DFT results

Calculations on a suspended 0.61 nm diameter [111]-oriented nanowire of cubic HfN (space group Fm-3m) (20-atom Hf10N10 repeat unit) with PBEsol on rescaled r²SCAN geometries (remark: this method missed its lab check on elements' work functions; partly reconstructed from the ideal cut; counted from a Fermi level inside its gap) yield a work function Φ of 3.11 eV.
Calculations on an adlayer of CO on Al-terminated D023-ZrAl3(110) (cell cross-section 1.47 nm^2) with rev-vdW-DF2 (remark: at best metastable in rev-vdW-DF2; a forced packing, past saturation) yield an electron work function at a surface coverage of 14.3 nm⁻² of 5.17 eV, an electron work function at a surface coverage of 16.3 nm⁻² of 5.35 eV and an average QTAIM (Bader) charge per adsorbate at 16.3 nm⁻² of -0.70 e.
With rev-vdW-DF2, we obtain for a C2H5C5H4 overlayer on Al–Ru-terminated RuAl(110) (cell cross-section 1.77 nm^2) an electron work function at a surface coverage of 0.6 nm⁻² of 4.34 eV, an average QTAIM (Bader) charge per adsorbate at 0.6 nm⁻² of -0.72 e, an electron work function at a surface coverage of 1.1 nm⁻² of 3.99 eV, an average QTAIM (Bader) charge per adsorbate at 1.1 nm⁻² of -0.79 e, an electron work function at a surface coverage of 1.7 nm⁻² of 3.65 eV and an average QTAIM (Bader) charge per adsorbate at 1.7 nm⁻² of -0.80 e.
With rev-vdW-DF2//r²SCAN+rVV10, we obtain for initially bare Ir(100), after adsorbing 6.8 S per nm² (1.18 nm² cell) (remark: r2SCAN+rVV10 missed its lab check on level shifts) a WF of 5.03 eV and a modification-induced work function change, ΔΦ of -0.78 eV.
With RPBE on rescaled r²SCAN geometries, we obtain for a suspended 0.95 nm diameter [0001]-oriented nanowire of hexagonal Si2V (space group P6_222) (36-atom V12Si24 repeat unit) (remark: this method missed its lab check on elements' work functions) a work function Φ of 4.24 eV.
With rev-vdW-DF2, we obtain for a layer of surface-bound methylcyclopentadienyl groups on (100)-oriented rhodium (cell cross-section 1.16 nm^2) an electron work function at a surface coverage of 3.4 nm⁻² of 3.64 eV and an average QTAIM (Bader) charge per adsorbate at 3.4 nm⁻² of -0.34 e.
Calculations on a free-standing 0.48 nm diameter [100] nanowire of AuAl2 (space group Fm-3m) (6 atoms per repeat, as Al4Au2) with DFT-r2SCAN (remark: this method missed its lab check on elements' work functions) yield a work function Φ of 4.02 eV.
With rev-vdW-DF2//r²SCAN+rVV10, we obtain for Au(100) slab, initially bare, with S surface coverage of 3.0 atoms per square nanometre (1.34 nm^2 surface supercell) (remark: r2SCAN+rVV10 missed its lab check on level shifts) a WF of 5.39 eV and a modification-induced work function change, ΔΦ of 0.09 eV.